Computed values

* pyrite-type palladium diselenide, neutral Se vacancy defect, supercell size: 24 atoms, chemical potential limit: Pd-rich: MACE-MPA-0 (machine-learned potential) formation energy 0.42 eV
* monoclinic CoCuTe₄ (P2₁/c, No. 14), (001) slab, film thickness 9.5 Å: PBEsol workfunction 4.62 eV
* rhombohedral B₆PtRh₅ (R32, No. 155), neutral interstitial B, supercell size: 24 atoms: PBE density of states N(E) averaged over approximately E_F ± 0.4 eV 0.297 states/eV per atom
* HfO2 (Pca21), (100) surface, 7.8 Å film: PBEsol E_vac − E_CBM 3.10 eV; vs expt.: HfO2 (phase not stated): electron affinity 2.7 eV
* Re2SiGe (P21), (100) surface, 14.5 Å film: PBEsol mean NN distance 2.454 Å, separation of the film's two opposite outermost atomic planes 13.47 Å, shortest interatomic distance 2.397 Å
* hexagonal S₄TaW (P6̄m2, No. 187), substitutional Cl impurity at the S site (next to 3 W), site fraction 1/16: PBE+D3(BJ) energy of substitution 0.93 eV
* C (Fd-3m), (111) surface, 18.6 Å film, hydrogen-capped: HSE06@PBE calculated min. direct gap 3.256 eV; vs expt.: bulk C (diamond, Fd-3m): smallest direct gap 7.3 eV (Γ25'v to Γ15c)
* tetragonal O₅Ti₄ (I4/m, No. 87), substitutional F impurity at the O site (5-fold site), site fraction 1/20: r2SCAN energy of substitution 1.31 eV
* tetragonal BaO₆PbTi₂ (I4mm, No. 107): PBEsol (remark: doubtful: the cell and its end members may not have kept one structure) PbTiO₃–BaTiO₃ mixing energy (P4mm endmembers as reference) 1.812 meV per atom
* hexagonal IrRu (P6̄m2, No. 187), (112̄0) slab, film thickness 6.8 Å: PBEsol mean NN distance 2.575 Å, separation of the film's two opposite outermost atomic planes 5.151 Å, shortest interatomic distance 2.573 Å
* orthorhombic Br₄Hf₂N₄TiZr (Fmm2, No. 42), 2D slab, 1 monolayer: rev-vdW-DF2 (remark: doubtful: it includes the strain energy of another functional's geometry) formation energy -1.84 eV atom⁻¹
* trigonal S₂ScSe₂V (P3m1, No. 156), neutral S-on-Se antisite defect (next to 3 Sc), supercell size: 24 atoms: PBE+D3(BJ) density of states N(E) averaged over approximately E_F ± 0.4 eV 0.516 states/eV per atom, spin polarization P close to the Fermi level -7.50 %, total spin magnetic moment of the cell 3.472 μ_B, maximum local spin moment 0.781 μ_B
* hexagonal NbO₄W (P6̄m2, No. 187): LDA (remark: doubtful) density of states N(E) averaged over approximately E_F ± 0.4 eV 0.328 states/eV per atom
* beta-hafnium nitride iodide, 2D slab, 1 monolayer: PET-OMat-S+D3(BJ) (machine-learned potential) cleavage energy E_cl 0.38 J/m²
* Ni3In2Sb2 (C2/m): LDA (remark: doubtful: it includes the strain energy of another functional's geometry) formation energy -0.13 eV atom⁻¹
* 2H beta-gallium(II) selenide, substitutional C impurity at the Ga site, site fraction 1/16: PBE+D3(BJ) (remark: doubtful) energy of substitution 4.74 eV
* orthorhombic CdHgS₃Zn (Imm2, No. 44), (010) slab, film thickness 7.9 Å: PBE+D3(BJ) (remark: doubtful: it includes the strain energy of another functional's geometry) surface energy σ 0.60 J/m²
* rhombohedral LiCl (lithium chloride) (R3̄m, No. 166), substitutional Pb impurity at the Li site, (111)-oriented, in-plane biaxial strain of +1%, 1 of 16 sites doped: WC (remark: doubtful: it includes the strain energy of another functional's geometry) energy of substitution 5.27 eV
* rock-salt GaAs (Fm-3m): PBE (remark: doubtful) density of states N(E) averaged over approximately E_F ± 0.4 eV 0.516 states/eV per atom
* orthorhombic Hf₂MgO₅ (Cmcm, No. 63), (001) slab, film thickness 15.7 Å: PBEsol E_vac − E_CBM 1.88 eV
* hexagonal CsTaTe₃ (P6₃/mmc, No. 194): WC density of states N(E) averaged over approximately E_F ± 0.2 eV 0.460 states/eV per atom
* monoclinic Ga₃In₂P₅ (Cm, No. 8), (010) slab, film thickness 4.0 Å: PBE ionisation energy 5.51 eV
* trigonal HfSeTe (P3m1, No. 156): LDA (remark: doubtful: it includes the strain energy of another functional's geometry) formation energy -1.06 eV atom⁻¹
* monoclinic CdMgO₄Zn₂ (Pm, No. 6): SevenNet-0 (machine-learned potential) volume per atom 13.4 Å3/atom